| compound | space group | method | r2SCAN electron-phonon coupling constant λ at a doping of 0.1 holes per atom | r2SCAN logarithmically averaged phonon energy ħω_log at a doping of 0.1 holes per atom [meV] | Tc (anisotropic, r2SCAN, 0.1 holes/atom) [K] | r2SCAN-calculated critical temperature for superconductivity at a hole doping level of 0.1 per atom [K] |
|---|---|---|---|---|---|---|
| orthorhombic HgAg2SiS4 | No. 31 | r2SCAN | 0.61 | 5.9 | 1.4 | 1.3 |
| tetragonal InHg2AgTe4 | No. 121 | r2SCAN | 0.26 | 4.9 | 0.0 | 0.0 |
| monoclinic HgAg2GeSeS3 | No. 8 | r2SCAN | 0.46 | 7.4 | 0.6 | 0.5 |
| cubic Ni3Zr3Sb4 | No. 220 | r2SCAN | 0.99 | 11.7 | 9.9 | 9.3 |
| monoclinic ZnHg2Te3 | No. 9 | r2SCAN | 0.24 | 5.8 | 0.0 | 0.0 |
| stannite Cu2HgGeS4 | I-42m | r2SCAN | 0.25 | 13.7 | 0.0 | 0.0 |
| tetragonal Ga2SiSe | No. 122 | r2SCAN | 0.66 | 14.9 | 4.4 | 4.5 |
| Cu2ZnSiTe2S2 | C2 | r2SCAN | 0.26 | 13.3 | 0.0 | 0.0 |